Calculated properties

r2SCAN gives Cs3TiS3 (#64) a formation energy of -1.5 eV atom⁻¹.
r²SCAN+rVV10 gives Zr6AuSn2 (#189) a formation energy of -0.5 eV atom⁻¹.
r²SCAN+rVV10 predicts that NaGa3Te5 (#198) has a formation energy of -0.5 eV atom⁻¹.
r2SCAN predicts that KSrRh4As4 (#65) has a formation energy of -0.8 eV atom⁻¹.
r2SCAN predicts that Hf3Zr5N2 (#72) has a formation energy of -0.7 eV atom⁻¹.
r2SCAN gives NaSr3Fe8As8 (C2/m) a formation energy of -0.6 eV atom⁻¹.
r²SCAN+rVV10 gives Ni2Zr25Br48 (#160) a formation energy of -1.4 eV atom⁻¹.
r2SCAN gives Y3ScTi4O14 (C2/c) a formation energy of -3.6 eV atom⁻¹.
r2SCAN gives Li4Ca4Si2S5 (R-3m) a formation energy of -1.7 eV atom⁻¹.
PBEsol predicts that YSn4Te2 (#164) has a formation energy of -0.5 eV atom⁻¹.
r2SCAN predicts that Zr3Mn3Sn2Si (#189) has a formation energy of -0.5 eV atom⁻¹.
r2SCAN predicts that cubic perovskite BaVO3 has a formation energy of -3.0 eV atom⁻¹.
r2SCAN predicts that Hf5AgSn3 (#193) has a formation energy of -0.4 eV atom⁻¹.
r2SCAN gives Ag3Ir4O14 (#166) a formation energy of -0.6 eV atom⁻¹.
r²SCAN+rVV10 gives Nb2Pt6B (#140) a formation energy of -0.3 eV atom⁻¹.
r2SCAN gives CaY2Co (#62) a formation energy of 0.1 eV atom⁻¹.